With r²SCAN+rVV10, we obtain for non-crystalline Ga–Ge–Te (8 at.% Ga, 25 at.% Ge and 67 at.% Te) (remark: a learned potential made the glass; this method failed its lab check; its conductivities tend to be low) an Allen–Feldman thermal conductivity κ_AF at 300 K of 0.135 W/m-K and a thermal diffusivity (300 K) of 0.113 mm²/s.
Calculations on non-crystalline Zn-Sn-In-O (cation ratio Zn:Sn:In = 64:31:5) with r²SCAN+rVV10 (remark: a learned potential made the glass; this method failed its lab check; its conductivities tend to be low) yield an AF thermal conductivity at 100 K of 0.454 W/m-K, an AF thermal conductivity at 150 K of 0.592 W/m-K, an AF thermal conductivity at 200 K of 0.686 W/m-K, an AF thermal conductivity at 250 K of 0.750 W/m-K, an AF thermal conductivity at 400 K of 0.848 W/m-K and an AF thermal conductivity at 500 K of 0.877 W/m-K.
With r²SCAN+rVV10, we obtain for non-crystalline hafnium zirconium silicon oxide (Zr/(Hf+Zr+Si) = 0.31, Si/(Hf+Zr+Si) = 0.17) (remark: a learned potential made the glass; this method failed its lab check; its conductivities tend to be low) an AF thermal conductivity at 600 K of 0.940 W/m-K.
With a learned potential, we obtain for non-crystalline SiScOx (Si:Sc = 75:25) a density (d) of 2.472 g/cc, an atomic density (N) of 68.698 atoms/nm³ and a mean coordination of the cations of 4.340.
Calculations on a-Co–Fe–Hf (54 at.% Co, 31 at.% Fe and 15 at.% Hf) with r²SCAN (remark: a learned potential made the glass; some cells are partly ordered) yield a harmonic c_V at 500 K of 0.320 J/g·K and a harmonic c_V at 600 K of 0.323 J/g·K.
Calculations on non-crystalline aluminum niobium oxide (Nb/(Al+Nb) = 0.15) with r²SCAN+rVV10 (remark: a learned potential made the glass) yield a mass per unit volume of 3.622 g/cc, a tensile modulus of 159.435 GPa, an average cation coordination of 4.886, an avg. bond length of 1.852 Å and a formation energy E_f of -3.151 eV/atom.
With r²SCAN with HSE06's shift, we obtain for non-crystalline Hf-Si-O-N (cation ratio Hf:Si = 72:28, N/(N+O) = 0.18) (remark: a learned potential made the glass) a calculated band gap energy by the Tauc method of 4.330 eV and an index of refraction at 633 nm of 2.038.
With r²SCAN+rVV10, we obtain for non-crystalline ZrTiHfYOx (Zr:Ti:Hf:Y = 36:27:22:15) (remark: a learned potential made the glass) a high-frequency relative permittivity (ε_∞) of 4.68 and a static permittivity ε_s of 22.9.